First-principles data

We ran hybrid DFT (HSE06) on Li₄O(O₂) (space group #187) and found that its computed energy gap is 4.80 eV.

When LiHoMgWN4 (space group Pc) is calculated with DFT (r2SCAN) (remark: 4f moments left out), the total magnetic moment per atom is 0.00 μB/atom.

We ran r2SCAN+rVV10 on GaSi₂Se (space group #156) and found that its highest directional κ_L at 300 K (r2SCAN+vdW) is 32.6 W/(m K).

When Co5Pt4 (space group I4/mmm) is calculated with DFT (r2SCAN), the total magnetic moment per atom is 1.28 μB/atom.

When La2GeTe7 (space group Cmm2) is calculated with vdW-DF-cx, the formation energy from the elements is -0.88 eV/atom.

We ran DFT (r2SCAN) on TaNb₂Re (space group #225) and found that its formation energy from the elements is -0.20 eV/atom.

We ran DFT (r2SCAN) on a Nb₆PtAl(211) slab (space group #200) and found that its E_surf is 2.32 J/m2.

When Ti3NbN4 (space group R-3m) is calculated with DFT (r2SCAN), the crystallographic density D_x is 6.21 g/cm^3, the signed distance to the hull of all other phases (positive above) is 2 meV per atom, the cohesive energy is 6.74 eV/atom and the density of states at the Fermi energy is 0.33 per eV per atom.

When BaLaAlTiO₆ (space group #216) is calculated with r2SCAN+U, the computed lowest direct bandgap is 3.39 eV.

When MgBe₅Pd₂Te₈ (space group #115) is calculated with r2SCAN+rVV10, the formation energy from the elements is -0.43 eV/atom.

When Mo2Tc (space group P-3m1) is calculated with DFT-PBEsol, the ω_ln is 16.1 meV, the λ_L (clean limit) is 42 nm, the clean-limit coherence length is 10 nm, the relative spread of the superconducting gap Δ_k across the Fermi surface is 28 % and the twice the first moment of the Eliashberg function α²F(ω) is 506 meV².

When Au3SbS3 (space group R3c) is calculated with DFT (r2SCAN), the crystallographic density D_x is 8.37 g/cm^3, the signed distance to the hull of all other phases (positive above) is 3 meV per atom and the cohesive energy is 3.27 eV/atom.

When ZnGa₂SnP₄ (space group #82) is calculated with DFT (r2SCAN), the high-frequency dielectric constant ε_∞ (r2SCAN) is 9.95.

When HfSe₂S (space group #11) (carriers: both) is calculated with HSE06 with spin-orbit coupling where it matters, over all directions, the effective mass of electrons is 0.23 mₑ.

We ran DFT (r2SCAN) on Bi2SeS2 (space group R3m) and found that its computed energy gap is 1.05 eV.

When orange mercuric iodide (space group #137) is calculated with r2SCAN+rVV10, the elastic shear modulus is 6 GPa and the Young's modulus E is 15 GPa. When HgI2 (tetragonal, P42/nmc) is measured, the shear modulus is 5.85 GPa (293 K, Hill average of single-crystal elastic constants, ultrasonic pulse).

When Re2Os7Pt (space group P-6m2) is calculated with DFT (r2SCAN), the TD-DFT reflectivity R at λ = 58.4 nm is 42.3 %, the TD-DFT reflectivity R at λ = 30.4 nm is 1.33 %, the absorption length at 58.4 nm (TDDFT) is 3.5 nm and the absorption length at 30.4 nm (TDDFT) is 21.1 nm.

When LiAsP₂O₇ (space group #5) is calculated with DFT (r2SCAN), the total magnetic moment per atom is 0.00 μB/atom.

When delafossite CuCoO₂ (space group #166) (temperature: 300) is calculated with r2SCAN+U, the κ_ph ∥ c (300 K, BTE, r2SCAN with Hubbard U) is 106.55 W/(m K).

When Ti₃Si (space group #82) is calculated with DFT (r2SCAN), the V/N is 16.3 Å³/atom.

When Ta₃Te₂ (space group #139) is calculated with r2SCAN+rVV10, the elastic shear modulus is 33 GPa and the Young's modulus E is 86 GPa.

We ran DFT (r2SCAN) on Na₄Li₈Sn₃Bi (space group #221) and found that its bulk modulus B_0 is 27 GPa.

When Ta2Fe3AlSb (space group R3m) is calculated with hybrid DFT (HSE06), the computed energy gap is 1.29 eV.

We ran DFT (r2SCAN) on GeCl₃ (space group #167) and found that its formation energy from the elements is -0.74 eV/atom.